DFT results

Compound, Space group, Case, Method, Remark, Calculated minimum vertical band gap [eV]
Sc2InAlN4, P4/mmm, "(110) surface, 6.7 Å film", GGA-PBEsol, -, 0.374
trigonal Cd1 Se2 Te1 Zn2, "P3m1, No. 156", "(11-20) face, 4.2 Å thick film", HISS+SOC, -, 3.369
rhombohedral Ca1 La2 O6 Zr1, "R-3, No. 148", "(11-20) face, 6.0 Å thick film", GGA-PBEsol, doubtful: this method may have relaxed the cell to another structure than the given one, 3.544
CaCu2S2, P-3m1, "(11-20) surface, 15.4 Å film", GGA-PBEsol, -, 1.198
rhombohedral ordered Sc₀.₂₅In₀.₅Al₀.₂₅N, "R3m, No. 160", -, HSE06 hybrid DFT, -, 2.767
monoclinic N3 Sc1 W1, "P2₁/m, No. 11", "(010) face, 3.5 Å thick film", optB88-vdW, -, 1.335
orthorhombic Cd1 S1 Te2 Zn2, "Imm2, No. 44", -, PBEsol+U, -, 0.768
rhombohedral ordered Hg₀.₅Mg₀.₅Te, "R3m, No. 160", "(11-20) face, 6.9 Å thick film", GGA-PBEsol, -, 1.284
orthorhombic Ge1 O8 Ti1 Zr2, "Cmmm, No. 65", "(100) face, 9.9 Å thick film", HSE06 hybrid DFT, -, 2.787
orthorhombic ordered Cd₀.₂Zn₀.₈S₀.₆Te₀.₄, "Imm2, No. 44", -, HISS+SOC, -, 1.928
tetragonal ordered Mg₀.₂Cd₀.₈S, "I-4m2, No. 119", "(100) face, 4.1 Å thick film", HSE06 hybrid DFT, -, 3.211
orthorhombic Cl1 K1 O1 Rb2, "Cmcm, No. 63", "(110) face, 3.9 Å thick film", optPBE-vdW, -, 0.509